DFT results

quartz (SiO2) (P3221), complex formed by an Al dopant on a Si site and a F dopant on an O site (Al_Si–F_O), charge +1, spin 1/2, about C1 symmetry, nucleus: O with 2 Si at 1.60 to 1.62 Å, 5.03 Å from the atom with the most spin by DD-PBE0 on HSE06 geometries (remark: HSE06, which gave the structure, may spread the hole too far) -> ¹⁷O isotropic hyperfine coupling constant -3.51 MHz, uniaxial hyperfine constant b of the oxygen-17 nucleus (A∥ = a + 2b) -1.69 MHz, ¹⁷O nuclear quadrupole coupling e²Qq/h -5.41 MHz, N↑ − N↓ in the atom's Voronoi cell 0.008 electrons
monoclinic HfO2, Ti dopant on a Hf site (Ti_Hf), charge -2, spin 1, about C1 symmetry, nucleus: O with 3 Hf at 2.09 to 2.18 Å and 1 Ti at 2.29 Å, 2.29 Å from the atom with the most spin by DD-PBE0 on HSE06 geometries -> ¹⁷O isotropic hyperfine coupling constant 1.68 MHz, uniaxial hyperfine constant b of the oxygen-17 nucleus (A∥ = a + 2b) 0.49 MHz, ¹⁷O nuclear quadrupole coupling e²Qq/h -0.58 MHz, N↑ − N↓ in the atom's Voronoi cell 0.029 electrons
alpha-Al2O3, complex formed by a C dopant on an O site and an O vacancy (C_O–V_O), charge -1, spin 1/2, about C1 symmetry, nucleus: O with 4 Al at 1.86 to 1.97 Å, 1.97 Å from the atom with the most spin by PBEsol on HSE06 geometries -> ¹⁷O isotropic hyperfine coupling constant -20.6 MHz, uniaxial hyperfine constant b of the oxygen-17 nucleus (A∥ = a + 2b) -4.13 MHz, ¹⁷O nuclear quadrupole coupling e²Qq/h 1.95 MHz, N↑ − N↓ in the atom's Voronoi cell 0.035 electrons
InGaZnO4 (P2/m), complex formed by a Si dopant on a Ga site and an interstitial F atom (Si_Ga–F_i), Ga and Zn ordered in rows, charge +1, spin 1/2, about C1 symmetry, nucleus: O with 1 Ga at 1.82 Å and 1 Zn at 2.00 Å, with the most spin by DD-PBE0 on HSE06 geometries (remark: a lower, rearranged state exists) -> ¹⁷O isotropic hyperfine coupling constant -42.3 MHz, uniaxial hyperfine constant b of the oxygen-17 nucleus (A∥ = a + 2b) -101 MHz, ¹⁷O nuclear quadrupole coupling e²Qq/h -9.70 MHz, N↑ − N↓ in the atom's Voronoi cell 0.623 electrons
bixbyite In2O3 (Ia-3), complex formed by a Si dopant on an In site and a native O interstitial (Si_In–O_i), charge +2, spin 1/2, on the In site with 6 O at a mean 2.19 Å, about C1 symmetry, nucleus: O with 1 Si at 1.77 Å and 2 In at 2.21 to 2.25 Å, 2.36 Å from the atom with the most spin by HSE06 -> ¹⁷O isotropic hyperfine coupling constant -13.5 MHz, uniaxial hyperfine constant b of the oxygen-17 nucleus (A∥ = a + 2b) -13.0 MHz, N↑ − N↓ in the atom's Voronoi cell 0.074 electrons, local s-channel spin population (PAW-sphere projection) 0.002 electrons, site-projected net spin of p character (PAW sphere) 0.067 electrons